Simulation summary

O2SeSr4Te (space group Amm2) | GAM (remark: doubtful: the cell and its end members may not have kept one structure) | energy of mixing from Sr2OTe and Sr2OSe in the Cmcm structure 7.867 meV/atom